Calculated properties

crystal  case  functional  remark  result
zinc blende Zn0.67Mg0.33O with Se on 8.33% of the anion sites  stress-free, one quasi-random Zn32Mg16O44Se4 cell  DFT (r2SCAN)  not checked against measurements  unit-cell parameter a 4.640 Å
indium-doped GaN, hexagonal BN-like polymorph with planarity enforced, 8.33% cation-site doping  epitaxial constraint: wurtzite-phase (0001), biaxial strain +2%, single quasirandom configuration, Ga$_{44}$In$_{4}$N$_{48}$  DFT (PBEsol)  not checked against measurements  unit-cell parameter a 3.276 Å; lattice constant c 4.924 Å